Calculated properties

## Cs2RbKCd4P4 [C2/m, #12]
DFT (r2SCAN) results
theoretical VBM–CBM gap: 0.67 eV

## CaAg2Zn2(100) surface [I4/mmm, #139], 6.2 Å film
DFT (PBEsol) results
theoretical VBM–CBM gap: 0.00 eV

## La3RhSe2, (001)-cut slab, about 9 Å thick (on the ordered crystal's own axes)
BLYP results
theoretical VBM–CBM gap: 0.00 eV

## SrMgPd2Ga [I-4m2, #119]
hybrid DFT (HSE06) results
theoretical VBM–CBM gap: 0.00 eV

## K4IBrCl2F4 [Amm2, #38]
hybrid DFT (HSE06) results
theoretical VBM–CBM gap: 3.42 eV

## LaAuO [P4/nmm, #129]
hybrid DFT (HSE06) results
theoretical VBM–CBM gap: 0.40 eV

## MgCd3S2Se2(11-20) surface [R3m, #160], 4.2 Å film
HSE03 results
theoretical VBM–CBM gap: 3.01 eV

## SrPdAuSn2(100) surface [P4/nmm, #129], 7.0 Å film
hybrid DFT (HSE06) results
theoretical VBM–CBM gap: 0.00 eV

## Cd3SSeTe [Cc], (010) surface, 11.3 Å film
DFT-LDA results
theoretical VBM–CBM gap: 1.09 eV

## TiTaO4(010) surface [P2_1/c, #14], 9.4 Å film
hybrid DFT (HSE06) results
theoretical VBM–CBM gap: 1.73 eV

## BaMgO2(001) surface [Pnma, #62], 18.0 Å film
hybrid DFT (HSE06) results
theoretical VBM–CBM gap: 4.26 eV

## BaAgPdZn2 [F222, #22]
hybrid DFT (HSE06) results
theoretical VBM–CBM gap: 0.00 eV

## WSi2O6 [C2/c, #15]
hybrid DFT (HSE06) results
theoretical VBM–CBM gap: 1.23 eV

## Ca4N2BrI [R-3m], (11-20) surface, 7.4 Å film
hybrid DFT (HSE06) results
theoretical VBM–CBM gap: 2.03 eV

## NbPd2(010) surface [Immm, #71], 11.7 Å film
DFT (r2SCAN) results
theoretical VBM–CBM gap: 0.00 eV

## NbMo2SSe5 [Cm, #8]
HSE06+D3(BJ) results
theoretical VBM–CBM gap: 0.00 eV

## Ag3TaSSe3 [R3m, #160]
DD-r2SCANH results
theoretical VBM–CBM gap: 3.04 eV

## CdZnS2(010) surface [Pmc2_1, #26], 13.8 Å film
hybrid DFT (HSE06) results
theoretical VBM–CBM gap: 2.78 eV

## BaTiO3 [C2/c], (110) surface, 15.1 Å film
DFT-LDA results
theoretical VBM–CBM gap: 3.41 eV
experiment: bulk BaTiO3 (perovskite): band gap 3.4 eV (thermal gap (electron-hole ionisation enthalpy), extrapolated to 0 K)

## Ti2Fe [I4/mmm], (001) surface, 9.4 Å film
DFT (PBEsol) results
theoretical VBM–CBM gap: 0.00 eV

## RuH(110) surface [Fm-3m, #225], 7.0 Å film
hybrid DFT (HSE06) results
theoretical VBM–CBM gap: 0.00 eV

## Pt7Ni2 [P-31m, #162]
r2SCAN+rVV10 results
theoretical VBM–CBM gap: 0.00 eV

## CuVO3 [Im-3, #204]
mBEEF results
theoretical VBM–CBM gap: 0.00 eV

## Sn2Ge2RuP4 [P1]
GLLB-SC results
theoretical VBM–CBM gap: 1.24 eV

## Li2CaI4(110) surface [C2/m, #12], 4.3 Å film
TASK results
theoretical VBM–CBM gap: 5.78 eV

## Mg2Ge3O8 [C2/m, #12]
GW (G₀W₀@r2SCAN) results
theoretical VBM–CBM gap: 6.19 eV

## InSbS3 [C2/m, #12], two-dimensional crystal, 1 layer
HSE06+D3 results
theoretical VBM–CBM gap: 1.92 eV

## BaBi2O6(10-11) surface [P-31m, #162], 3.7 Å film
hybrid DFT (HSE06) results
theoretical VBM–CBM gap: 2.86 eV
experiment: bulk BaBi2O6 (P-31m): optical gap 1.93 eV (diffuse reflectance)

## YAgAl4Ge2(11-20) surface [R-3m, #166], 8.4 Å film
HISS results
theoretical VBM–CBM gap: 0.00 eV

## Y4Ga2O [I4/mmm], (100) surface, 11.2 Å film
DFT (r2SCAN) results
theoretical VBM–CBM gap: 0.00 eV

## ZrSnSe4 [Pmn2_1, #31], two-dimensional crystal, 2 layers
r2SCAN+D3(BJ) results
theoretical VBM–CBM gap: 0.00 eV

## TiPd2O6 [P-31m]
DFT (r2SCAN) results
theoretical VBM–CBM gap: 1.00 eV